Simulation summary

monoclinic zirconia, Ge_{Zr}-Hf_{Zr} complex, charge -1, spin 1/2, about C1 symmetry, nucleus: Zr with 7 O at 2.04 to 2.28 Å, 3.65 Å from the atom with the most spin by DD-PBE0 on HSE06 geometries (remark: this charge is never the stable one; the isotropic part is numerically unsure by about 3 MHz; the isotropic part lacks core polarization) -> isotropic component of the ⁹¹Zr hyperfine tensor -7.17 MHz